Compound; Symmetry; System; Functional; Remark; Result
La2MnAgAs2O2; P-4m2, No. 115; (001) surface plane, top layer As, then MnAg and, on the other side, top layer La, then 2 O; r²SCAN; -; "γ_avg 1.14 J/m2; mean direction-averaged surface stress (tensile positive) -1.2 N/m"
NaZnP; P4/nmm, No. 129; point defect Na_Zn; HSE06; -; "acceptor ionization energy (0/-1) 0.04 eV; (0/-1) defect level below the bottom of the conduction band 1.73 eV"
GaN; -; point defect Mo_Ga; DD-RSH-CAM; further charges may be stable; "(+3/+2) defect level above the top of the valence band 1.24 eV; (+3/+2) defect level below the bottom of the conduction band 2.39 eV; (+2/+1) defect level above the top of the valence band 1.57 eV; (+2/+1) defect level below the bottom of the conduction band 2.06 eV"
ordered Ge0.125Si0.875; P-43m, No. 215; point defect V_Ge; r2SCAN with HSE06 band edges; -; "number of unpaired electrons in the +1 charge state 1; number of unpaired electrons in the 0 charge state 0.00; number of unpaired electrons in the -1 charge state 1"
V2Te2O9; P21/c; N on O's site, site 4e at 0.19 0.64 0.95; r2SCAN with HSE06 band edges; -; "ZPL position for electron capture by a center of charge 0 1.91 eV; relaxation energy E_rel (electron capture, initial charge 0) 0.73 eV; average phonon energy for electron capture in charge state 0 57 meV; S (Huang–Rhys, lower bound) for e⁻ capture at q = 0 12.7; classical barrier for electron capture by multiphonon emission at a center of charge 0 0.48 eV; PL peak position for radiative electron capture by the 0 charge state 1.19 eV"
CsSnSe3; P-1, No. 2; point defect F_Se, site 2i at 0.34 0.21 0.95; r2SCAN+rVV10 with HSE06 band edges; further charges may be stable; "(+1/-1) defect level above the top of the valence band 1.52 eV; (+1/-1) defect level below the bottom of the conduction band 0.37 eV"
MgAl2TiO6; R3; Mg on Al's site, site 3a at 0 0 0.71; r2SCAN with HSE06 band edges; further charges may be stable; "number of unpaired electrons in the 0 charge state 1; number of unpaired electrons in the -1 charge state 0.00"
ordered Ga0.25Al0.75N; Cm, No. 8; point defect N_Ga, in the growth that favours it most; r2SCAN with HSE06 band edges; -; ΔH_f (E_F = E_VBM + E_g/2) 8.98 eV